First-principles data

[HISS] zinc-blende indium(III) phosphide, Ru_In, net magnetization 0 μB (q = +1), 1 μB (q = 0) (remark: such barriers missed their lab check, and real ones can be far lower): Marcus barrier for electron capture in charge state +1 = 0.42 eV, ΔEb for hole capture, q = 0 (classical, from potential energy curves along the configuration coordinate) = 0.48 eV, nonradiative hole capture barrier in the Marcus approximation, charge state 0 before capture = 0.40 eV
[r2SCAN+rVV10//rev-vdW-DF2] (CH₃)₃CNH₂(ads) on CH₂CHCH₂-precovered Ir(111) with a CH₂CHCH₂ areal density of 2.9 × 10^14 cm⁻², slab area 1.03 × 10⁻¹⁴ cm² per cell (remark: the same calculation in rev-vdW-DF2 missed its lab check on clean surfaces): energy of adsorption (negative = exothermic) = -1.33 eV, ΔΔE_ads vs. clean surface (positive = weaker binding) = 0.50 eV
[harmonic transition-state theory on optB88-vdW//rev-vdW-DF2] Al(CH₃)Cl* dissociation to Al(CH₃)* + Cl* on the RuAl(110) surface exposing both Al and Ru (remark: the same calculation in rev-vdW-DF2 missed its lab check on barriers): log10 of the forward rate constant in s⁻¹ at 200 °C = 11.3, log10 of the forward rate constant in s⁻¹ at 300 °C = 11.5, log10 of the forward rate constant in s⁻¹ at 400 °C = 11.6, lg(k_rev/s⁻¹) at 300 °C, site-normalised, unit coverages = 11.2
[r2SCAN+rVV10] (101)-oriented alpha-cristobalite SiO₂ with 4.9 Q3 Si-OH surface sites per nm², band of the bend of OH bonded to Si (mixed with the Si-O stretch of OH bonded to Si; motion of the slab's own bonds; the higher in wavenumber of 2 such; one mode per cell) at the reacting site before the step O-MoCl4* + H2O → O-MoCl3(OH)* + HCl (earlier: MoCl5 binds at O-H and loses Cl as HCl), computational cell 1.6 nm² in area (remark: not checked against measurements): infrared intensity per cell for polarization perpendicular to the surface = 1.4 km/mol